{"compound": "AuSnBi2", "space_group": "Pmmn", "system": "(100) surface, 5.9 Å film", "method": "optB88-vdW", "remark": "doubtful", "density of states within about 0.2 eV of the Fermi level [states/eV per atom]": 0.541}
{"compound": "MnRuSe2", "space_group": "P-4m2", "system": "sheet, 4 layers", "method": "rVV10", "density of states within about 0.2 eV of the Fermi level [states/eV per atom]": 0.557, "spin polarisation near the Fermi level [%]": -4.93, "largest spin moment on one atom [μB]": 2.639}
{"compound": "IrCo2", "space_group": "P-6m2", "system": "(11-20) surface, 3.9 Å film", "method": "DFT-r2SCAN", "remark": "not the ground state", "density of states within about 0.2 eV of the Fermi level [states/eV per atom]": 0.720, "spin polarisation near the Fermi level [%]": -41.31, "largest spin moment on one atom [μB]": 2.239}
{"compound": "NbIrCo", "space_group": "P63/mmc", "system": "(10-10) surface, 10.9 Å film", "method": "DFT-r2SCAN", "density of states within about 0.2 eV of the Fermi level [states/eV per atom]": 0.703}